Simulation summary

At the HSE06 on r2SCAN geometries level, an O atom (bonded to 2 In and 2 Zn at 1.97 to 2.19 Å) in amorphous InGaZnO4 generated with a cooling rate of 270 K/ps (defect-free, quenched sample 5) (remark: such values missed their lab check; a learned potential made the glass) shows a C_Q (e²qQ/h) of ¹⁷O of -1.99 MHz.